- copper dialuminide (CuAl2) (space group I4/mcm, No. 140), suspended (110)-oriented film, 0.57 nm in thickness,, 5 atomic layers, both faces Al-terminated and cut 1.35 Å above the next Al layer, with 4.9 Cl atoms/nm² adsorbed in an ordered layer on the top face, 300 K, current along [1-1-1]: r²SCAN (remark: not checked against measurements) G_ball/W (ΔEF = +0.2 eV) 3.29 G₀/nm